PBEsol+DMFT predicts that Ni2SiGe [P21] has a largest paramagnetic-state d-shell local moment at long times of 0.038 μB, a largest instantaneous d-shell magnetic moment of 0.969 μB and a quasi-particle mass in units of the bare band mass of 1.148.